r²SCAN+SOC predicts that PtPdSr$_{2}$Ge$_{6}$ (space group Amm2, #38) (remark: doubtful: it includes the strain energy of another functional's geometry) has a ΔH$_{f}$ of -0.60 eV/atom.
hybrid DFT (HSE06) gives CaSiN$_{2}$ (calcium silicon nitride) (space group I$\bar{4}$2d, #122) a ΔH$_{f}$ of -1.29 eV/atom.
r²SCAN+rVV10 gives SnZn$_{2}$SiP$_{4}$ (space group I$\bar{4}$, #82) (remark: doubtful: it includes the strain energy of another functional's geometry) a ΔH$_{f}$ of -0.32 eV/atom.
DFT (r2SCAN) predicts that IrRh5Si4 (space group C2/m) has a ΔH$_{f}$ of -0.82 eV/atom.
DFT (PBEsol) predicts that Nb$_{3}$K$_{2}$RbO$_{9}$ (space group P3m1, #156) has a ΔH$_{f}$ of -2.62 eV/atom.
r²SCAN+D3(BJ) predicts that NbTa$_{2}$Se$_{6}$H$_{3}$ (space group Cm, #8) has a ΔH$_{f}$ of -0.87 eV/atom.
hybrid DFT (HSE06) predicts that Be$_{4}$Cd$_{2}$S$_{3}$Se$_{3}$ (space group P3m1, #156) has a ΔH$_{f}$ of -0.86 eV/atom.
r²SCAN+SOC predicts that HgCuAuSiS$_{4}$ (space group I$\bar{4}$, #82) has a ΔH$_{f}$ of -0.38 eV/atom.
r²SCAN+D3(BJ) predicts that Zn6Te5S (space group Cm) has a ΔH$_{f}$ of -0.48 eV/atom.
AM05 predicts that RhVNb$_{2}$ (space group P4/mmm, #123) has a ΔH$_{f}$ of -0.22 eV/atom.
MACE-MPA-0 (machine-learned potential) predicts that Zn2HfO4 (space group C2/m) has a ΔH$_{f}$ of -2.44 eV/atom.
MS-PBEl gives Cu3BiS2Te2 (space group Cmm2) (remark: doubtful: it includes the strain energy of another functional's geometry) a ΔH$_{f}$ of 0.10 eV/atom.
rVV10 predicts that InSb$_{3}$STe$_{3}$Se$_{2}$ (space group Cm, #8) has a ΔH$_{f}$ of -0.25 eV/atom.
DFT (r2SCAN) predicts that MoHf$_{2}$ (space group I4/mmm, #139) has a ΔH$_{f}$ of 0.00 eV/atom.
optB88-vdW predicts that MgNbIrZn (space group F-43m) has a ΔH$_{f}$ of -0.39 eV/atom.
DFT (PBEsol) predicts that CuIn4AlSe8 (space group P-42m) has a ΔH$_{f}$ of -0.52 eV/atom.
rMS-RPBEl gives ordered ZnS$_{0.6}$Se$_{0.4}$ (space group I$\bar{4}$m2, #119) a ΔH$_{f}$ of -0.66 eV/atom.
DFT-LDA predicts that CuPtBa$_{2}$N (space group P4/mmm, #123) (remark: doubtful: it includes the strain energy of another functional's geometry) has a ΔH$_{f}$ of -0.46 eV/atom.
r²SCAN+SOC predicts that AgYSrSe$_{3}$ (space group Cmcm, #63) has a ΔH$_{f}$ of -1.75 eV/atom.
DFT (r2SCAN) gives K2YCoO4 (space group Pm) a ΔH$_{f}$ of -2.02 eV/atom.
RPA@r²SCAN predicts that TiGeSi2O8 (space group Immm) has a ΔH$_{f}$ of -2.66 eV/atom.
MACE-MPA-0 (machine-learned potential) gives AgPd$_{2}$Zr (space group I4/mmm, #139) a ΔH$_{f}$ of -0.55 eV/atom.
r²SCAN-L predicts that CdZn$_{2}$HgTe$_{4}$ (space group Pm, #6) (remark: doubtful: it includes the strain energy of another functional's geometry) has a ΔH$_{f}$ of -0.42 eV/atom.
GAM gives In5P4Sb (space group R3m) a ΔH$_{f}$ of -0.02 eV/atom.